Simulation summary

When an O atom (bonded to 2 Ga and 1 Zn at 1.81 to 2.00 Å) in a-GaZnO (Ga:Zn = 1:1) (defect-free, quenched sample 4) is calculated with r2SCAN with semicore states (remark: such values missed their lab check; a learned potential made the glass), the NQCC C_Q for ¹⁷O is 5.18 MHz.

We ran r2SCAN with semicore states on an O atom (bonded to 3 In and 1 Ga at 1.89 to 2.36 Å) in amorphous In-Ga-Zn-O (In:Ga:Zn = 3:2:1) (defect-free, quenched sample 5) (remark: such values missed their lab check; a learned potential made the glass) and found that its NQCC C_Q for ¹⁷O is 3.14 MHz.

When the gas-phase reaction Cu(iPr-amd) → Cu + iPr-amd (iPr-amd: N,N'-diisopropylacetamidinate) is calculated with a collision-limit estimate on CCSD(T)//PBE0-D3(BJ) with Lindemann falloff (remark: not checked against measurements; the program warned about an electronic state), the log10 of an upper bound on the rate constant in s⁻¹ at 300 °C, in 100 Pa of N$_2$ is -9.6.

We ran HISS on Pt on Al's site in alpha-Al2O3 in R-3c (net spin 1 μB at charge -2 and 0 μB at charge -3) (remark: one charge is never the lowest (negative U); such values missed their lab check) and found that its vertical emission energy for radiative capture of an electron by the defect in charge state -2 is 0.71 eV, its vertical defect-to-conduction-band transition energy, initial charge -3 is 4.14 eV, its vertical emission energy for radiative hole capture at charge state -3 is 5.31 eV and its vertical absorption energy for exciting a valence band electron to the defect at charge -2 is 8.73 eV.

When interstitial B in 3R-MoS2 in R3m is calculated with HSE06 (remark: a lower state may be missing; a charge may not be stable; this method missed its lab check), the (−/2−) double acceptor level above the valence band is 1.28 eV and the (−/2−) double acceptor level below the conduction band is 0.01 eV.

When interstitial-type O defect near the interface of an orthorhombic Hf$_{0.5}$Zr$_{0.5}$O$_2$(100) layer on non-crystalline SiO$_2$ (1.3 Å into the amorphous SiO2 from interface 1, bonded to 1 O + 1 Si at charge 0, bonded to 1 Hf + 1 Si at charge -2) is calculated with HSE06 (remark: one site in one model; a metastable level; this method missed its lab check; includes rebonding), the vertical -1→-2 CTL above the VBM of o-Hf$_{0.5}$Zr$_{0.5}$O$_2$ is 3.93 eV, the E$_{relax}$ after vertical transition (-1 → -2) is 2.38 eV and the mass-weighted structural difference between the equilibrium geometries in charge states -1 and -2 is 6.5 amu^½ Å.

When I-covered Ir(100) at a coverage of 10.2 I atoms/nm², starting from the clean surface (1.18 nm² cell) is calculated with r2SCAN+rVV10 (remark: a rebuilt layer, which a real surface needn't reach), the mean Bader charge on the unmodified surface, lifted Ir bonded to 6 added I is -0.06 e and the mean Bader charge on the modified surface, lifted Ir bonded to 6 added I is 0.15 e.

When a Ga atom (bonded to 4 O; to 5 O without the defect; 3.25 Å from the defect) at an O vacancy holding one H (charge +1; as H on metal; the missing O was bonded to 2 In, 1 Ga and 1 Zn; nearest metals In at 2.0 Å, Zn at 2.1 Å, In at 2.4 Å, Ga at 3.0 Å and Ga at 3.3 Å) in amorphous In-Ga-Zn-O (In:Ga:Zn = 1:3:2) is calculated with r²SCAN (remark: not checked against measurements; a learned potential made the glass; without the cell's charged background, about 0.2 eV higher per unit of positive charge; with the core hole its sign may differ), the initial-state Ga 1s core-level binding energy shift relative to the Ga average in the defect-free film is 0.24 eV and the change in the atom's initial-state Ga 1s binding energy on introducing the defect is 0.31 eV.